{"compound": "NbWS4", "system": "atomically thin sheet", "method": "PBEsol", "a [Å]": 3.231, "cell length b [Å]": 5.609, "mean nearest-neighbor separation [Å]": 2.411, "thickness t measured between outermost atomic centres [Å]": 3.132}
{"compound": "Ba3SrBi2", "space_group": "#71", "system": "ε_biax = +0.75% in the (010) plane", "method": "PBE", "a [Å]": 5.355, "cell length b [Å]": 5.335, "lattice parameter c [Å]": 19.15, "volumetric mass density [g/cm^3]": 5.570, "mean nearest-neighbor separation [Å]": 3.647, "distance from barium to the closest atom in its first coordination shell [Å]": 3.626}